According to r2SCAN ΔSCF on r2SCAN+rVV10 geometries, a surface Hf atom (bonded to 4 F and 4 O; 2.2 Å below the adsorbate-free surface's top heavy atom) beside intact adsorbed H2O on fluorinated (-111) facet of m-HfO2 (θ_F = 18.3 nm⁻²) (0.76 nm⁻² coverage) (remark: its lab check passed, but had no case like this; the surface is metastable, as it has a lower form; its calibration, in a metal, may not carry over; a bond of the surface opens; less sure for a transition metal in a compound) has a Hf 4f7/2 binding energy (referenced to the vacuum level of the adsorbate-free surface, calibrated to one measured line) of 24.94 eV.